Calculated properties

monoclinic gallium oxide, Co-on-Ga substitution (Co_Ga), charge +1, spin 1/2, on the Ga site with 6 O at a mean 2.00 Å, about Cs symmetry, nucleus: O with 1 Co at 1.87 Å and 2 Ga at 1.87 to 1.99 Å, 1.87 Å from the atom with the most spin, mean of 2 alike by PBEsol on HSE06 geometries => a_iso(¹⁷O) -4.61 MHz, ¹⁷O anisotropic HFCC A_aniso (A∥ = A_iso + 2A_aniso) 6.09 MHz, N↑ − N↓ in the atom's Voronoi cell 0.042 electrons
single Ag adatom on a free-standing h-BN monolayer containing a single N vacancy, transition state for permeation through the layer by r²SCAN+rVV10 => vertical displacement from the sheet midplane, upward positive 1.21 Å, Q_B(Ag) -0.01 e, Hirshfeld spin population of Ag, N↑ − N↓ 0.00 Bohr magnetons, M_tot 0 Bohr magnetons, r_min(Ag–B) 2.00 Å, deformation energy, E_def, of the 2D sheet 5.90 eV
clean Si(001)-2×1, reaction Ge (adatom) + Si (top layer) → Ge (top layer) + Si (adatom) (an adatom's exchange into the top layer), 2.36 nm² cell by r²SCAN+rVV10 (remark: a bare dimer is flat rather than buckled in some state; a structure isn't fully relaxed; its electronic state is in doubt) => zero-point vibrational energy correction to the barrier height -0.02 eV
substitutional Ru at the Co site 0.1 Å below the Co/Si-terminated CoSi(100) surface by BEEF-vdW on rescaled rev-vdW-DF2 geometries (remark: the same calculation in rev-vdW-DF2 missed its lab check on pure metals; the clean slab may be magnetic) => incorporation energy of Ru in place of Co with respect to crystalline Ru and ferromagnetic crystalline Co -0.11 eV
gaseous BMeF2, name: difluoro(methyl)borane by B2GP-PLYP-D3(BJ)//ωB97X-D3(BJ) => vertical ionisation energy (VIE) 13.15 eV
CHCCHCHCHC* → CCHCHCHC* + CH* on Cu(111) by harmonic transition-state theory on rev-vdW-DF2 (remark: this method missed its lab check on barriers) => log10(k_1/s⁻¹), forward step, T = 200 °C -5.5, log10(k_1/s⁻¹), forward step, T = 300 °C -2.3, log10(k_1/s⁻¹), forward step, T = 400 °C 0.0, log10 k_b (s⁻¹ per site, unit coverages) at 300 °C 8.4
gas-phase reaction [CaCl2]2 → 2 CaCl2 by a collision-limit estimate on PBE0-D3(BJ) (remark: not checked against measurements) => upper bound on log10(k∞/s⁻¹) at 200 °C -6.3, upper bound on log10(k∞/s⁻¹) at 300 °C -2.2, upper bound on log10(k∞/s⁻¹) at 400 °C 0.7
a-InGaZnO (In:Ga:Zn = 1:3:6), Zn atom (bonded to 4 O; 3.81 Å from the defect) at interstitial H (charge -1; as H on metal; nearest metals Zn at 1.7 Å, In at 1.9 Å, Zn at 2.8 Å, Zn at 2.9 Å and Zn at 3.2 Å) by LAK on r²SCAN geometries (remark: such values missed their lab check; a learned potential made the glass; usually not the lowest form at this charge) => electric quadrupole interaction constant C_Q(⁶⁷Zn) 19.9 MHz